Calculated properties

crystal & symmetry & theory & remark & formation enthalpy [eV per atom] \\
\hline
Ge$_3$Ni$_4$Pt$_4$V$_5$ & Pm & MACE-MPA-0 (machine-learned potential) & - & -0.3 \\
GeHfO$_4$ & P$\bar{4}$m2 & r²SCAN & doubtful: it includes the strain energy of another functional's geometry & -2.6 \\
LiTaNCl & P-6m2 & revPBE & doubtful: it includes the strain energy of another functional's geometry & -0.6 \\
RbAgCuBr4 & P4/nmm & MACE-MPA-0 (machine-learned potential) & - & -0.8 \\